Li2TaSbO6 (R3, No. 146), Ti_Ta defect, 1 out of 4
functional: DFT-LDA
net spin moment of the cell: 1 μB
largest spin moment on one atom: 0.113 μB

HfTa2C3 (I4/mmm, No. 139), (0 0 1) surface plane, slab thickness = 20.2 Å
functional: DFT (PBEsol)
work function: 3.69 eV

Ge2N2O (Cmc2_1, No. 36), (0 1 0) surface plane, slab thickness = 5.8 Å
functional: DFT (PBE)
mean distance to the nearest neighbour: 1.774 Å
distance between the film's outermost nuclei: 4.383 Å
shortest distance between two atoms: 1.738 Å

ordered InP0.8As0.2 (Imm2, No. 44), (1 0 0) surface plane, slab thickness = 8.5 Å
functional: r2SCAN meta-GGA
electron affinity: 3.96 eV

ordered Si0.5Ge0.5 (C2/c, No. 15), (0 0 1) surface plane, 7.2 Å slab, dangling bonds saturated with H
functional: r2SCAN+rVV10
remark: doubtful: it includes the strain energy of another functional's geometry
surface energy relative to the bulk and H2 molecules: 0.297 J/m²

TiSiO4 (titanium orthosilicate) (C2/m, No. 12), (1 0 0) surface plane, slab thickness = 4.4 Å
functional: MACE-MPA-0 (machine-learned potential)
surface energy: 1.04 J/m²

ordered Ga0.75Al0.25P (Pmm2, No. 25), V_Ga[0] defect (site 2 of 2), 32 atoms per supercell
functional: DFT (PBEsol)
mean outward shift of the defect site's first shell of neighbours: -0.145 Å
largest shift of a host atom: 0.154 Å

ordered Hg0.5Zn0.5Ga2S4 (P1, No. 1), V_S[0] defect (site 2 of 4), 28-atom supercell, elemental reference states
functional: DFT (PBE)
formation energy: 2.51 eV

ordered Ga0.5Al0.5 (Cmmm, No. 65), (1 0 0) surface plane, slab thickness = 10.1 Å
functional: DFT (PBEsol)
mean distance to the nearest neighbour: 2.863 Å
distance between the film's outermost nuclei: 8.348 Å
shortest distance between two atoms: 2.820 Å

CSi7 (R3m, No. 160), (11-20) surface plane, slab thickness = 5.5 Å
functional: DFT (PBEsol)
surface energy: 1.06 J/m²

YGaO3 (C2/m, No. 12), (0 0 1) surface plane, slab thickness = 12.0 Å
functional: DFT (PBE)
ionization potential: 6.53 eV

Hf3Zr2C2N3 (Cm, No. 8), V_Hf[0] defect (site 3 of 3), 30 atoms per supercell
functional: r2SCAN meta-GGA
density of states within about 0.4 eV of the Fermi level: 0.193 states/eV per atom